Crystal & System & Method & Remark & Isotropic ²⁷Al hyperfine coupling a [MHz] & Axial ²⁷Al hyperfine coupling b (A∥ = a + 2b) [MHz] \\
\hline
theta-Al$_{2}$O$_{3}$ & oxygen–aluminum divacancy (VO–VAl), charge -2, spin 1/2, on the Al site with 4 O at a mean 1.77 Å and the O site with 3 Al at a mean 1.83 Å, about Cs symmetry, nucleus: Al with 6 O at 1.84 to 1.96 Å, part of the defect, 4.75 Å from the atom with the most spin & HSE06 & the isotropic part lacks core polarization & -0.41 & 0.28 \\
AlN & nitrogen vacancy (VN), charge +2, spin 1/2, about C3v symmetry, nucleus: Al with 4 N at 1.88 to 1.89 Å, 3.14 Å from the atom with the most spin & HSE06 & the isotropic part lacks core polarization & 9.21 & 0.38 \\